Calculated properties

crystal  space group  case  observed  theory  remark  result
ZrSe₂  -  two-dimensional crystal  -  RPBE  -  ionization potential 5.58 eV
Hf₃P₂Se₂S  Amm2  4.5 GPa  -  DFT-PBE  doubtful  density of states within about 0.2 eV of the Fermi level 0.170 states/eV per atom
rhombohedral KIO₃  R3m  initial space group R3m  KIO3 (P1): formation enthalpy -508.2 kJ/mol, or -1.053 eV/atom (298 K)  PBE+D3  -  energy of formation -0.86 eV per atom
GaAlN2  P3m1  +3% biaxial strain in the (0001) plane, other dimensions held  -  DFT-r2SCAN  -  mean electron mass 0.23 electron masses
Ta2V3C5  P-6m2  -  -  SevenNet-l3i5 (machine-learned potential)  -  elastic constant C44 94.64 GPa
CsRbClI  P4mm  -3.6% biaxial strain in the (001) plane, other dimensions held  -  DFT (LDA)  -  mean electron mass 0.36 electron masses
LuBiGa₂O₆  P4/mmm  -  -  MACE-MPA-0 (machine-learned potential)  -  energy of formation -1.99 eV per atom
TiTaC₂  P4/mmm  -  -  MACE-MPA-0 (machine-learned potential)  without LO-TO splitting  top optical phonon 588 cm⁻¹